Computed values

| compound | system | theory | remark | result |
|---|---|---|---|---|
| non-crystalline In–Ga–Zn oxide with [In]:[Ga]:[Zn] = 2:3:1 | O atom (bonded to 1 In, 2 Ga and 1 Zn; 3.10 Å from the defect) at interstitial H (charge -1; as a hydroxyl; nearest metals Ga at 2.6 Å, Ga at 2.6 Å, Ga at 2.8 Å, Ga at 3.4 Å and Zn at 3.4 Å) | HSE06 on r2SCAN geometries | such values missed their lab check; a learned potential made the glass; it may ionize in a larger cell; metals trap two of the electrons, and in HSE06 such forms are almost never as stable as charge +1 | ¹⁷O quadrupole coupling constant (C_Q) -2.34 MHz |
| amorphous GaZnO_x (Ga/Zn = 2/1) | O atom (bonded to 2 Ga and 1 Zn at 1.83 to 2.00 Å), pristine, quenched model 4 | r2SCAN | such values missed their lab check; a learned potential made the glass | ¹⁷O quadrupole coupling constant (C_Q) 5.56 MHz; asymmetry parameter of the nuclear quadrupole interaction 0.23 |
| non-crystalline In–Ga–Zn oxide with [In]:[Ga]:[Zn] = 1:2:1 | O atom (bonded to 1 In, 1 Ga and 1 Zn; 3.60 Å from the defect) at an O vacancy (charge 0; the missing O was bonded to 1 In, 1 Ga and 1 Zn; nearest metals Ga at 1.7 Å, In at 1.8 Å, Zn at 1.9 Å, Ga at 3.7 Å and In at 4.0 Å) | HSE06 on r2SCAN geometries | such values missed their lab check; a learned potential made the glass | ¹⁷O quadrupole coupling constant (C_Q) 5.50 MHz |
| non-crystalline In–Ga–Zn oxide with [In]:[Ga]:[Zn] = 3:1:1 | O atom (bonded to 2 In, 1 Ga and 1 Zn; 3.50 Å from the defect) at an O vacancy with one H 2.7 Å away (charge -1; as H on metal; the missing O was bonded to 4 In; the metals nearest to the vacant site are In at 1.9 Å, In at 2.3 Å, In at 2.6 Å, In at 2.7 Å and In at 2.8 Å) | HSE06 on r2SCAN geometries | such values missed their lab check; a learned potential made the glass; it may ionize in a larger cell; metals trap two of the electrons, and in HSE06 such forms are almost never as stable as charge +1 | ¹⁷O quadrupole coupling constant (C_Q) 3.17 MHz |
| amorphous GaZnO_x (Ga/Zn = 5/1) | O atom (bonded to 3 Ga and 1 Zn; to 3 Ga without the defect; 3.63 Å from the defect) at an O vacancy (charge +2; the missing O was bonded to 3 Ga; nearest metals Ga at 1.8 Å, Ga at 1.9 Å, Ga at 2.6 Å, Ga at 3.2 Å and Ga at 3.3 Å) | HSE06 on r2SCAN geometries | such values missed their lab check; a learned potential made the glass; includes a lasting rearrangement of the glass | ¹⁷O quadrupole coupling constant (C_Q) 2.30 MHz |
| amorphous InZnO_x (In/Zn = 1/3) | O atom (bonded to 3 In and 1 Zn at 2.10 to 2.20 Å), pristine, quenched model 6 | HSE06 on r2SCAN geometries | such values missed their lab check; a learned potential made the glass | ¹⁷O quadrupole coupling constant (C_Q) 2.38 MHz |
| non-crystalline In–Ga–Zn oxide with [In]:[Ga]:[Zn] = 1:3:6 | O atom (bonded to 3 Ga; to 3 Ga and 1 Zn without the defect; 2.27 Å from the defect) at an O vacancy (charge +2; the missing O was bonded to 1 Ga and 3 Zn; nearest metals Zn at 2.2 Å, Ga at 2.3 Å, Zn at 2.5 Å, Zn at 2.6 Å and Ga at 3.1 Å) | LAK on r2SCAN geometries | such values missed their lab check; a learned potential made the glass; includes a lasting rearrangement of the glass | ¹⁷O quadrupole coupling constant (C_Q) 5.20 MHz |
| non-crystalline In–Ga–Zn oxide with [In]:[Ga]:[Zn] = 1:1:2 | O atom (bonded to 1 In, 1 Ga and 1 Zn; 3.92 Å from the defect) at an O vacancy holding one H (charge +1; as H on metal; the missing O was bonded to 1 In and 2 Zn; nearest metals Zn at 1.9 Å, Zn at 1.9 Å, In at 2.8 Å, Ga at 3.2 Å and Ga at 3.4 Å) | LAK on r2SCAN geometries | such values missed their lab check; a learned potential made the glass | ¹⁷O quadrupole coupling constant (C_Q) 5.13 MHz |
| amorphous In2O3 | O atom (bonded to 3 In; 3.77 Å from the defect) at an O vacancy with one H 2.8 Å away (charge -1; as H on metal; the missing O was bonded to 4 In; the metals nearest to the vacant site are In at 1.8 Å, In at 2.1 Å, In at 2.1 Å, In at 2.6 Å and In at 3.7 Å) | r2SCAN | such values missed their lab check; a learned potential made the glass; it may ionize in a larger cell; metals trap two of the electrons, and in HSE06 such forms are almost never as stable as charge +1 | ¹⁷O quadrupole coupling constant (C_Q) 4.29 MHz; asymmetry parameter of the nuclear quadrupole interaction 0.12 |
| amorphous InGaO_x (In/Ga = 1/2) | O atom (of a hydroxyl; neighbours Ga at 1.93 Å (which has 5 O), In at 2.41 Å (7 O); H at 0.971 Å; 0.97 Å from the defect) at interstitial H (charge +1; as a hydroxyl; nearest metals Ga at 2.3 Å, In at 2.7 Å, Ga at 3.1 Å, In at 3.3 Å and Ga at 3.3 Å) | r2SCAN | such values missed their lab check; a learned potential made the glass; the sign means little, as η is near 1 | ¹⁷O quadrupole coupling constant (C_Q) -6.33 MHz; asymmetry parameter of the nuclear quadrupole interaction 0.96 |
| amorphous InGaO_x (In/Ga = 2/1) | O atom (bonded to 3 In and 1 Ga at 1.86 to 2.32 Å), pristine, quenched model 7 | r2SCAN | such values missed their lab check; a learned potential made the glass | ¹⁷O quadrupole coupling constant (C_Q) 3.15 MHz; asymmetry parameter of the nuclear quadrupole interaction 0.33 |
| non-crystalline In–Ga–Zn oxide with [In]:[Ga]:[Zn] = 2:1:1 | O atom (bonded to 1 In, 1 Ga and 1 Zn at 1.92 to 2.14 Å), pristine, quenched model 8 | HSE06 on r2SCAN geometries | such values missed their lab check; a learned potential made the glass | ¹⁷O quadrupole coupling constant (C_Q) 5.76 MHz |
| non-crystalline In–Ga–Zn oxide with [In]:[Ga]:[Zn] = 3:2:1 | O atom (bonded to 2 In and 1 Ga; to 3 In and 1 Ga without the defect; 2.47 Å from the defect) at interstitial H (charge -1; as H on metal; nearest metals In at 1.8 Å, Ga at 1.9 Å, Ga at 2.3 Å, In at 2.6 Å and Ga at 3.7 Å) | HSE06 on r2SCAN geometries | such values missed their lab check; a learned potential made the glass; usually not the lowest form at this charge; includes a lasting rearrangement of the glass | ¹⁷O quadrupole coupling constant (C_Q) 4.29 MHz |
| non-crystalline In–Ga–Zn oxide with [In]:[Ga]:[Zn] = 5:1:3 | O atom (bonded to 3 In and 1 Zn; to 3 In without the defect; 2.96 Å from the defect) at an O vacancy holding one H (charge -1; as H on metal; the missing O was bonded to 2 In and 2 Zn; nearest metals In at 1.7 Å, In at 2.0 Å, Zn at 2.3 Å, Zn at 2.9 Å and Ga at 3.6 Å) | r2SCAN | such values missed their lab check; a learned potential made the glass; it may ionize in a larger cell; metals trap two of the electrons, and in HSE06 such forms are almost never as stable as charge +1 | ¹⁷O quadrupole coupling constant (C_Q) 2.91 MHz; asymmetry parameter of the nuclear quadrupole interaction 0.09 |
| amorphous phase of InGaZnO₄ (3 K/ps quench) | O atom (bonded to 1 In, 1 Ga and 1 Zn; 3.00 Å from the defect) at an O vacancy holding one H (charge -1; as H on metal; the missing O was bonded to 1 In, 1 Ga and 2 Zn; nearest metals Zn at 1.3 Å, Ga at 1.9 Å, Zn at 1.9 Å, In at 2.6 Å and Ga at 3.2 Å) | LAK on r2SCAN geometries | such values missed their lab check; a learned potential made the glass; it may ionize in a larger cell; metals trap two of the electrons, and in HSE06 such forms are almost never as stable as charge +1 | ¹⁷O quadrupole coupling constant (C_Q) 3.46 MHz |
| amorphous In-Ga-Zn oxide (In:Ga:Zn = 5:1:6) | O atom (bonded to 3 In and 1 Zn; 3.14 Å from the defect) at an O vacancy holding one H (charge +1; as H on metal; the missing O was bonded to 2 In and 2 Zn; nearest metals Zn at 2.0 Å, In at 2.1 Å, In at 2.1 Å, Ga at 3.7 Å and Ga at 3.7 Å) | r2SCAN | such values missed their lab check; a learned potential made the glass; includes a lasting rearrangement of the glass | ¹⁷O quadrupole coupling constant (C_Q) 1.57 MHz; asymmetry parameter of the nuclear quadrupole interaction 0.24 |
| amorphous GaZnO_x (Ga/Zn = 1/2) | O atom (neighbours Ga at 1.89 Å (which has 4 O), Zn at 2.00 Å (4 O), Zn at 2.04 Å (3 O), Zn at 2.11 Å (5 O); 2.8 Å from the defect) at an O vacancy (charge +2; the missing O was bonded to 1 Ga and 3 Zn; nearest metals Zn at 2.1 Å, Zn at 2.3 Å, Zn at 2.5 Å, Ga at 3.1 Å and Zn at 3.3 Å) | LAK on r2SCAN geometries | such values missed their lab check; a learned potential made the glass; includes a lasting rearrangement of the glass | ¹⁷O quadrupole coupling constant (C_Q) -4.09 MHz; asymmetry parameter of the nuclear quadrupole interaction 0.49 |
| amorphous InGaO_x (In/Ga = 3/1) | O atom (bonded to 4 In; 2.74 Å from the defect) at an O vacancy (charge +2; the missing O was bonded to 3 In; nearest metals In at 2.5 Å, In at 2.6 Å, In at 2.9 Å, Ga at 3.1 Å and In at 3.2 Å) | HSE06 on r2SCAN geometries | such values missed their lab check; a learned potential made the glass; includes a lasting rearrangement of the glass | ¹⁷O quadrupole coupling constant (C_Q) -3.30 MHz |
| amorphous InZnO_x (In/Zn = 2/1) | O atom (bonded to 2 In and 2 Zn; 3.37 Å from the defect) at an O vacancy holding two H (charge +2; as one H on metal and a hydroxyl; the missing O was bonded to 1 In and 2 Zn; nearest metals Zn at 1.7 Å, In at 2.1 Å, Zn at 2.5 Å, In at 3.4 Å and In at 3.5 Å) | HSE06 on r2SCAN geometries | such values missed their lab check; a learned potential made the glass | ¹⁷O quadrupole coupling constant (C_Q) 1.81 MHz |
| non-crystalline In–Ga–Zn oxide with [In]:[Ga]:[Zn] = 1:4:1 | O atom (bonded to 1 In and 2 Ga; 3.26 Å from the defect) at an O vacancy holding one H (charge -1; as H on metal; the missing O was bonded to 3 Ga; nearest metals Ga at 1.5 Å, Ga at 2.1 Å, Ga at 2.4 Å, Ga at 3.7 Å and Ga at 3.8 Å) | LAK on r2SCAN geometries | such values missed their lab check; a learned potential made the glass; metals trap two of the electrons, and in HSE06 such forms are almost never as stable as charge +1 | ¹⁷O quadrupole coupling constant (C_Q) 3.80 MHz |
| amorphous InZnO_x (In/Zn = 1/1) | O atom (bonded to 1 In and 3 Zn; 3.20 Å from the defect) at an O vacancy holding two H (charge +2; as one H on metal and a hydroxyl; the missing O was bonded to 3 In and 1 Zn; nearest metals Zn at 1.8 Å, In at 2.2 Å, In at 2.3 Å, In at 2.8 Å and In at 3.0 Å) | HSE06 on r2SCAN geometries | such values missed their lab check; a learned potential made the glass | ¹⁷O quadrupole coupling constant (C_Q) -1.31 MHz |
| non-crystalline In–Ga–Zn oxide with [In]:[Ga]:[Zn] = 2:1:3 | O atom (bonded to 1 In and 2 Zn at 1.92 to 2.13 Å), pristine, quenched model 6 | r2SCAN | such values missed their lab check; a learned potential made the glass | ¹⁷O quadrupole coupling constant (C_Q) -1.49 MHz; asymmetry parameter of the nuclear quadrupole interaction 0.24 |
| amorphous In-Ga oxide (In:Ga = 1:1) | O atom (bonded to 1 In and 2 Ga at 1.85 to 2.12 Å), defect-free, quenched sample 5 | r2SCAN | such values missed their lab check; a learned potential made the glass | ¹⁷O quadrupole coupling constant (C_Q) 5.75 MHz; asymmetry parameter of the nuclear quadrupole interaction 0.74 |
| amorphous In-Zn oxide (In:Zn = 5:1) | O atom (bonded to 3 In and 2 Zn at 2.09 to 2.61 Å), defect-free, quenched sample 3 | HSE06 on r2SCAN geometries | such values missed their lab check; a learned potential made the glass | ¹⁷O quadrupole coupling constant (C_Q) 2.18 MHz |